Simulation summary

bare Pnma-NiSi(010) (shortest cell edge along b), Si atom (bonded to 3 C and N; one of 2 alike) of intact adsorbed SiMe3(NHSiMe3), at a coverage of 0.44/nm² | r2SCAN+rVV10 (remark: the thin slab distorts; the surface is metastable, as it has a lower form; at best metastable, as a reacted form is lower) | shortest bond length Si-C: 1.85 Å | longest bond length Si-C: 1.86 Å | bond length Si-N: 1.86 Å | height above the adsorbate-free surface's top heavy atom: 3.2 Å